DFT-PBEsol gives cubic SnPd2Tm(110) surface (Fm-3m) (4.7 Å thick film) a spin polarisation near the Fermi level of -78.28 % and a largest spin moment on one atom of 1.286 μB.
DFT-r2SCAN predicts that trigonal PtCuF6 (P-31c) has a spin polarisation near the Fermi level of -99.86 % and a largest spin moment on one atom of 0.802 μB.
DFT-r2SCAN predicts that Fe_Rh in tetragonal Pt3Rh (I4/mmm) (1-in-8 replacement) has a spin polarisation near the Fermi level of -0.61 % and a largest spin moment on one atom of 3.549 μB.
BEEF-vdW predicts that Ni5Au4 (I4/mmm) has a spin polarisation near the Fermi level of -45.88 % and a largest spin moment on one atom of 0.396 μB.
DFT-PBEsol gives Zr substituting for Sc (next to 1 Co and 7 Ir) in Sc3Ir2Co (P-3m1) (5.56% Zr) (remark: doubtful: the average over energy may be far from the value at the Fermi level itself, and can even change the other way) a spin polarisation near the Fermi level of 18.30 %.
DFT-PBEsol predicts that the (11-20) surface of Co3Zn (P-6m2) (5.0 Å film) (remark: doubtful) has a spin polarisation near the Fermi level of -69.81 %.
DFT-PBEsol gives tetragonal IrCeGe3(100) surface (I4mm) (4.4 Å thick film) a spin polarisation near the Fermi level of 46.06 %.
SOGGA gives cubic NiRh2Ge(110) surface (Fm-3m) (4.2 Å thick film) (remark: doubtful) a spin polarisation near the Fermi level of -54.73 %.
DFT-r2SCAN predicts that orthorhombic Cu2CeLa3O8 (Amm2) has a spin polarisation near the Fermi level of 37.82 % and a largest spin moment on one atom of 0.182 μB.
DFT-PBEsol gives tetragonal NiCo3(100) surface (I4/mmm) (3.5 Å thick film) (remark: doubtful) a spin polarisation near the Fermi level of -65.48 %.
DFT (LDA) gives the (100) surface of Hf2Co2Au (P4/mbm) (3.5 Å film) (remark: doubtful) a spin polarisation near the Fermi level of -29.53 %.
DFT-r2SCAN predicts that cubic Ga12PdGd4 (Im-3m) (remark: doubtful) has a spin polarisation near the Fermi level of -10.57 %.
DFT-r2SCAN gives Fe_Pt in tetragonal Au2Pt (I4/mmm) (1-in-9 replacement) a spin polarisation near the Fermi level of -16.55 % and a largest spin moment on one atom of 3.583 μB.
DFT-PBEsol predicts that cubic CoMoSi (F-43m) has a spin polarisation near the Fermi level of 17.94 % and a largest spin moment on one atom of 0.332 μB.
r²SCAN+rVV10 predicts that Cr_V in rhombohedral VTiZr2N4 (R3m) (1-in-4 replacement) has a spin polarisation near the Fermi level of 16.80 %, a net spin moment of the cell of 7.137 μB and a largest spin moment on one atom of 2.456 μB.
DFT-r2SCAN gives S_O (5-fold site) in trigonal Ru2Ba3KO9 (P-3m1) (1-in-18 replacement) (remark: not the ground state; doubtful) a spin polarisation near the Fermi level of 92.30 % and a net spin moment of the cell of 10 μB.